DFT results

crystal; system; functional; remark; quadrupole coupling C_Q of ¹⁷O [MHz]; field-gradient asymmetry η
amorphous InGaZnO4 of low density (5.53 g/cm³); "O atom (bonded to 1 In, 1 Ga and 1 Zn; 2.75 Å from the defect) at an O vacancy holding two H (charge 0; as two H on metals; the missing O was bonded to 1 Ga and 2 Zn; nearest metals Zn at 1.7 Å, Ga at 2.2 Å, Zn at 2.6 Å, Zn at 3.3 Å and Ga at 3.7 Å)"; r²SCAN; "such values missed their lab check; a learned potential made the glass; includes a lasting rearrangement of the glass"; 4.07; 0.32